Calculated properties

- amorphous In-Ga-Zn oxide (In:Ga:Zn = 3:2:1), In atom (neighbours O at 2.02, 2.07, 2.17, 2.22, 2.35 and 2.49 Å; nearest metal In at 3.09 Å; 2.64 Å from the defect) at interstitial H (charge +1; as a hydroxyl; nearest metals Ga at 2.4 Å, In at 2.6 Å, In at 2.9 Å, In at 2.9 Å and In at 3.1 Å): LAK on r2SCAN geometries (remark: such values missed their lab check, which had only other elements; a learned potential made the glass; includes a lasting rearrangement of the glass; the sign means little, as η is near 1) ¹¹⁵In quadrupole coupling C_Q (eQV_zz/h) 363 MHz, η (EFG) 0.97